{"compound": "monoclinic K3HfZr2Te6", "space_group": "Cm", "method": "HSE", "theoretical bandgap energy [eV]": 0.00}
{"compound": "Sc5Co4Ni", "space_group": "P4/mmm", "system": "+1.6% uniaxial strain along [100]", "method": "r²SCAN", "mass density [g/cm^3]": 5.509, "avg. NN distance rNN [Å]": 2.714, "shortest Co–neighbor distance in the first coordination shell [Å]": 2.694, "distance from cobalt to the furthest atom in its first coordination sphere [Å]": 2.757, "mean transverse strain ε_trans [%]": -0.346}
{"compound": "tetragonal Rb3AuI2", "space_group": "I4/mmm", "method": "PET-MAD-S 1.6 (machine-learned potential)", "mean atomic volume [Å3/atom]": 47.8}
{"compound": "tetragonal Mg4P2O", "space_group": "I4/mmm", "method": "HSE", "mean atomic volume [Å3/atom]": 15.4}
{"compound": "orthorhombic In2SiGeO7", "space_group": "Imma", "method": "GGA-PBEsol", "incompressibility [GPa]": 227}
{"compound": "NbMnRuIr", "space_group": "F-43m", "system": "+1% biaxial strain in the (111) plane", "method": "LDA", "magnetic moment per atom [Bohr magnetons per atom]": 1.19}
{"compound": "orthorhombic CdCu2O3", "space_group": "Pmmn", "method": "r²SCAN", "mean atomic volume [Å3/atom]": 11.8}
{"compound": "AgCuSi", "space_group": "F-43m", "method": "GGA-PBEsol", "E_f [eV/atom]": 0.17}
{"compound": "tetragonal ZrTiSi", "space_group": "I4/mmm", "system": "(001) biaxial strain, ε = +2.4%", "method": "PET-OMat-S (machine-learned potential)", "lowest zone-centre optic mode frequency (negative when imaginary) [cm^-1]": 127.7}
{"compound": "tetragonal CaHf2Pt2", "space_group": "I4/mmm", "method": "r²SCAN", "mean atomic volume [Å3/atom]": 22.6}
{"compound": "wurtzite ZnSe", "space_group": "P63mc", "system": "-3% biaxial strain in the (10-10) plane", "method": "PBEsol+D3(BJ)", "static k value": 9.4, "lab value": "unstrained ZnSe (zincblende, F-43m): static permittivity 9.2"}
{"compound": "monoclinic In3YSb2Te6", "space_group": "Cm", "method": "HSE", "theoretical bandgap energy [eV]": 0.89}